Computed values

Within r2SCAN+rVV10 on r2SCAN geometries, Rh interstitial in a-ZrSiO$_{4}$ (+1 charge state, average over supercells) (remark: not checked against measurements; a learned potential made the glass) is found to have an activation barrier for moving 10 Å from the ground-state site of 1.89 eV.

Within r2SCAN on HSE06 geometries, the C-vacancy pair (CAl–VAl) in alpha-alumina (space group R-3c) (charge 0, spin 1, about C1 symmetry, nucleus: O with 4 Al at 1.86 to 2.04 Å, 9.98 Å from the atom with the most spin) (remark: the ground state is unsure; in a test radical the isotropic part was over 25% off the all-electron value) is found to have an isotropic part of the ¹⁷O hyperfine tensor of -14.8 MHz and a ¹⁷O anisotropic HFCC A$_{aniso}$ (A∥ = A$_{iso}$ + 2A_aniso) of -11.2 MHz.

Within LAK on r2SCAN geometries, InAlP$_{2}$ in the P-4m2 structure with 3.12% substitution of In by Cd (3.4×10²⁰ cm⁻³) (atomically ordered alloy, neutral dopants on a regular lattice, r2SCAN cell of the dopant-free crystal, SOC off) (remark: not checked against measurements) is found to have a number of free holes contributed by each dopant atom of 1.

interfacial W at coincident Ir(111)/w-AlN(000-1) (N-terminated) (one solute per 0.77 nm² of interface, lattice-matched at 4:3 surface cells with a 30° twist, mismatch strain of 1% and 1% taken up by AlN) was studied in RPBE (remark: the same calculation in r2SCAN missed its lab check; an idealized interface, with no sites tried inside the AlN; the fracture surfaces are metastable; includes a transfer of charge that parted faces wouldn't have), where its ΔW$_{sep}$ per solute atom (Rice-Wang), solute on the AlN fracture surface, negative for embrittlement equals -0.66 eV.